r2SCAN run on LaBiScAlO6 [R3] (remark: doubtful: it includes the strain energy of another functional's geometry) finished: ΔH_mix relative to Bi2ScAlO6 (R3) and La2ScAlO6 (R3) = 9.947 meV per atom